First-principles data

Within MACE-MPA-0 (machine-learned potential), YAgOTe (P3m1) (remark: doubtful: it relaxed to a cell whose proportions differ from the given one's by over 8%; without LO-TO splitting) is found to have a maximum zone-center phonon frequency (no LO-TO splitting) of 311 cm-1.
Within PET-OMat-S (machine-learned potential), titanium orthosilicate (Cmmm) (remark: without LO-TO splitting) is found to have a maximum zone-center phonon frequency (no LO-TO splitting) of 829 cm-1.